Calculated properties

| Compound | Symmetry | Functional | Lowest optical phonon at the zone centre (negative if imaginary) [cm⁻¹] |
|---|---|---|---|
| Sc4RhAu2Ga | R-3m | HSE06 | 39.21 |